Computed values

PBE0-D3(BJ)//ωB97X-D3(BJ) predicts that the homogeneous gas reaction in which NiCl2 and Al(CH3)3 swap ligands to yield Ni(CH3)Cl and Al(CH3)2Cl (remark: not checked against measurements) has a reaction enthalpy at 298 K of -15.0 kJ/mol.

ωB97M(2)//PBE0-D3(BJ) gives the gas-phase reaction CHCCHCHCCH → CHCCHCHCC + H (remark: not checked against measurements) a reaction enthalpy at 298 K of 542.9 kJ/mol.

r2SCAN-D4//PBE0-D3(BJ) gives the gas-phase reaction Mo(NtBu)2(NMe2)2 → Mo(NtBu)2H(NMe2) + MeN=CH2 (remark: not checked against measurements) a reaction enthalpy at 298 K of 158.3 kJ/mol.

CCSD(T)//ωB97X-D3(BJ) gives the gas-phase silylation TaBr5 + SiH2Cl2 → Ta(SiHCl2)Br4 + HBr (remark: not checked against measurements) a reaction enthalpy at 298 K of 106.4 kJ/mol.

PBE0-D3(BJ)//ωB97X-D3(BJ) predicts that the gas-phase protolysis MoO2Br2 + (CH3)3CNH2 → MoO2((CH3)3CNH)Br + HBr (remark: the same calculation in ωB97M-V missed its lab check on transition metals' reaction enthalpies) has a reaction enthalpy at 298 K of 19.5 kJ/mol.

PBE0-D3(BJ) predicts that the gas-phase reaction GeMe4 + HF → GeMe3F + CH4 has a reaction enthalpy at 298 K of -91.9 kJ/mol and a reaction entropy at 298 K and 1 bar of 9 J/(mol K).

PBE0-D3(BJ)//ωB97X-D3(BJ) gives the gas-phase oxidative addition IrCl(CO)2 + H2 → IrH2Cl(CO)2 (remark: the same calculation in ωB97M-V missed its lab check on transition metals' reaction enthalpies) a reaction enthalpy at 298 K of -67.3 kJ/mol.

RPBE//PBE0-D3(BJ) predicts that the gas-phase reaction Al(N(CH3)2)2(iPr-amd) → Al(CH3CH(CH3)NC(CH3)NCHCH3)(N(CH3)2)2 + CH3 (iPr-amd: N,N'-diisopropylacetamidinate) (remark: not checked against measurements) has a reaction enthalpy at 298 K of 259.6 kJ/mol.

r2SCAN-D4//PBE0-D3(BJ) predicts that the gas-phase reaction TiCp(OMe)3 + SiH4 → TiCpH(OMe)2 + SiH3(OMe) (remark: not checked against measurements) has a reaction enthalpy at 298 K of 52.9 kJ/mol.

PBE0-D3(BJ)//ωB97X-D3(BJ) gives the homogeneous gas reaction in which Ga(CH3)3 and SiH2Cl2 swap ligands to yield GaH(CH3)2 and SiHCl2CH3 (remark: not checked against measurements) a reaction enthalpy at 298 K of -28.1 kJ/mol.

ωB97M(2)//PBE0-D3(BJ) gives the gas-phase reaction SeH2 → Se + H2 (remark: not checked against measurements) a reaction enthalpy at 298 K of 210.3 kJ/mol.

ωB97M-V//ωB97X-D3(BJ) gives the gas-phase reaction MoO2Br2 + Si(OH)(NH2)3 → MoO(OSi(NH2)3)(OH)Br2 (second reactant: a molecular model of a silanol on nitride; surface modeled: silicon nitride) (remark: not checked against measurements; the new group bends back onto the metal, which a surface may not allow) a reaction enthalpy at 298 K of -52.6 kJ/mol, a Gibbs energy of reaction at 100 °C and 1 bar of 21.6 kJ/mol, a Gibbs energy of reaction at 200 °C and 1 bar of 42.1 kJ/mol, a Gibbs energy of reaction at 300 °C and 1 bar of 62.6 kJ/mol and a Gibbs energy of reaction at 400 °C and 1 bar of 82.9 kJ/mol.

r2SCAN+rVV10//PBE0-D3(BJ) predicts that the gas-phase reaction Al(MeCp)(CH3)2 → Al(CH3)2 + MeCp (remark: not checked against measurements) has a reaction enthalpy at 298 K of 311.0 kJ/mol.

ωB97M(2)//PBE0-D3(BJ) gives the gas-phase reaction SiH3(CH2Ph) → SiH2 + toluene a reaction enthalpy at 298 K of 228.2 kJ/mol.

r2SCAN-D4//ωB97X-D3(BJ) gives the gas-phase conversion of Ga(C2H5)3 to Ga(NH2NH)(C2H5)2 via protonolysis by N2H4 with release of C2H6 a reaction enthalpy at 298 K of -74.8 kJ/mol.

CCSD(T)//PBE0-D3(BJ) predicts that the gas-phase reaction Al(C2H5)2(MeCp) → AlH(C2H5)(MeCp) + C2H4 (remark: the same calculation in ωB97M-V missed its lab check) has a reaction enthalpy at 298 K of 109.0 kJ/mol.

r2SCAN-D4//PBE0-D3(BJ) gives the gas-phase reaction Se(NMe2)2 → SeH(NMe2) + MeN=CH2 (remark: not checked against measurements) a reaction enthalpy at 298 K of 58.2 kJ/mol.

PBE0-D3(BJ) predicts that the gas-phase reaction Ba(NEtMe)2 → BaH(NEtMe) + MeN=CHMe (remark: not checked against measurements) has a reaction enthalpy at 298 K of 160.6 kJ/mol and a reaction entropy at 298 K and 1 bar of 176 J/(mol K).

r2SCAN-D4//PBE0-D3(BJ) predicts that the gas-phase reaction PH2(SMe) → PH + MeSH (remark: not checked against measurements) has a reaction enthalpy at 298 K of 227.0 kJ/mol.

CCSD(T)//PBE0-D3(BJ) gives the gas-phase reaction WCl5 → WCl4 + Cl (remark: spin-orbit coupling is treated only roughly) a reaction enthalpy at 298 K of 259.5 kJ/mol.

rev-vdW-DF2//PBE0-D3(BJ) predicts that the gas-phase reaction CH2CHOH → CH2CHO + H (remark: not checked against measurements) has a reaction enthalpy at 298 K of 349.6 kJ/mol.

r2SCAN-D4//ωB97X-D3(BJ) gives the homogeneous gas reaction in which MoI4 and Al(CH3)3 swap ligands to yield Mo(CH3)I3 and Al(CH3)2I (remark: not checked against measurements) a reaction enthalpy at 298 K of -27.3 kJ/mol.

r2SCAN-D4//ωB97X-D3(BJ) predicts that the gas-phase reaction Ru(chd)(CO)2 + Si(CH3)(OSiH3)3 → Ru(Si(OSiH3)3)(CH3)(chd)(CO)2 (second reactant: a molecular model of a methyl; surface modeled: a low-k organosilicate; chd: 1,3-cyclohexadiene) (remark: not checked against measurements) has a reaction enthalpy at 298 K of -1.5 kJ/mol.

PW6B95-D3(BJ)//ωB97X-D3(BJ) predicts that the homogeneous gas reaction in which InCl3 and AlI3 swap ligands to yield InCl2I and AlClI2 (remark: not checked against measurements) has a reaction enthalpy at 298 K of -40.5 kJ/mol.

ωB97M-V//PBE0-D3(BJ) predicts that the gas-phase reaction Al(iPr-amd)(CH3)2 → Al(CH3CH(CH3)NC(CH2)NCH(CH3)CH3)(CH3) + CH4 (iPr-amd: N,N'-diisopropylacetamidinate) (remark: not checked against measurements) has a reaction enthalpy at 298 K of 139.7 kJ/mol.

PBE0-D3(BJ)//ωB97X-D3(BJ) gives the gas-phase oxidative addition Rh(C2H4)Cp + HCl → RhH(C2H4)CpCl (remark: the same calculation in ωB97M-V missed its lab check on transition metals' reaction enthalpies) a reaction enthalpy at 298 K of -132.0 kJ/mol.

r2SCAN+rVV10//PBE0-D3(BJ) predicts that the gas-phase reaction Al(CH3CH(CH2)CH3)2(CH2CHCH2) → AlH(CH3CH(CH2)CH3)(CH2CHCH2) + CH3C(CH2)CH3 (remark: the same calculation in ωB97M-V missed its lab check) has a reaction enthalpy at 298 K of 102.0 kJ/mol.

ωB97M(2)//PBE0-D3(BJ) gives the gas-phase reaction Al(C2H5)2(acac) → Al(CH3C(O)CHC(CH2)O)(C2H5) + C2H6 (acac: acetylacetonate) (remark: not checked against measurements) a reaction enthalpy at 298 K of 90.4 kJ/mol.

r2SCAN-D4//PBE0-D3(BJ) gives the gas-phase reaction Al(CH3CH(CH3)O)Cl2 → Al(CH3CH(CH3)O)Cl + Cl (remark: not checked against measurements) a reaction enthalpy at 298 K of 481.1 kJ/mol.

CCSD(T)//PBE0-D3(BJ) gives the gas-phase reaction Co(acac)(C2H4)2 + NH3 → Co(NH2)(C2H4)2 + Hacac (acac: acetylacetonato) (remark: not checked against measurements; a ground state's spin is unsure; a large T1 diagnostic) a reaction enthalpy at 298 K of 131.6 kJ/mol.

ωB97M-V//PBE0-D3(BJ) predicts that the gas-phase reaction SiH3Br → SiH3 + Br (remark: not checked against measurements) has a reaction enthalpy at 298 K of 381.1 kJ/mol.

CCSD(T)//PBE0-D3(BJ) predicts that the gas-phase reaction Ta(NtBu)(NMe2)3 + NH3 → Ta(NtBu)(NH2)(NMe2)2 + HNMe2 (remark: not checked against measurements) has a reaction enthalpy at 298 K of 14.8 kJ/mol.